Computed values

PBEsol + Boltzmann transport predicts that monoclinic CoGe (space group C2/m) (remark: the same calculation in r2SCAN missed its lab check) has an effective electron mean free path at 295 K, ρλ divided by phonon-limited ρ, along a (xx) of 5.70 nm, a mean free path λ = ρλ/ρph at 295 K, yy component along b of 9.12 nm, an electron MFP λzz (295 K, ρλ/ρ_phonon) of 4.61 nm, a current-weighted electron mean free path at 295 K, xx, along a of 7.23 nm, a ⟨λ⟩_yy at 295 K, current-weighted, along the b axis of 10.3 nm and an electron MFP weighted by current contribution, zz component, T = 295 K of 5.77 nm.
RPBE//r2SCAN+rVV10 gives the reaction O-H* + O-AlMe(OiPr)* → (O)2Al(OiPr)* + CH4 (later ligand exchange; following O-H* + AlMe2(OiPr) → O-AlMe(OiPr)* + CH4; the grafted Al is bonded to two O of the surface) on amorphous InGaZnO4 with 6.9 OH/nm² (1.16 nm² cell) (remark: r2SCAN+rVV10 missed its lab check on barriers; one patch of a glass that a learned potential made; the ligand first passes to the surface, so it's no direct exchange) a back-reaction barrier (largest minimum-to-saddle climb) of 1.81 eV.
DFT (r2SCAN) gives the vacancy–vacancy complex (V_O–V_O) in ordered Hf0.5Zr0.5O2 (space group Pc) (on the O site with 2 Hf + 1 Zr neighbours at a mean 2.11 Å and the O site with 2 Hf + 2 Zr neighbours at a mean 2.19 Å, net spin 1 μB at charge -1 and 0 μB at charge -2, in a metastable form at charge -1) (remark: one charge is never the lowest (negative U); such barriers missed their lab check, and real ones can be far lower) a classical barrier for electron capture at charge state -1 (configuration-coordinate diagram) of 0.03 eV and a Marcus activation energy for electron capture by the defect in charge state -1 of 0.02 eV.
DFT (PBEsol) predicts that Mn substituting for Al at the coincidence interface of IrAl(110) with Ta-terminated WC-type TaN(0001) (one solute atom per 1.14 nm², matched at 9:16 surface cells, rotated by 5.9°, TaN strained by -0.4% and -4.2%) (remark: not checked against measurements; an idealized interface, with no sites tried inside the TaN) has a solute binding energy at the most stable site relative to a substitutional site in bulk IrAl, negative if bound of -0.06 eV.